Formula & Space group & Functional & HSE06 diffusion barrier for interstitial hydrogen along the most favourable path [eV] \\
\hline
perovskite MnVO₃ & #62 & HSE06 (on a learned potential's structures, which DFT didn't relax again where its forces were small, with any size correction from that potential's own relaxations, and in HSE06's lattice) & 0.475 \\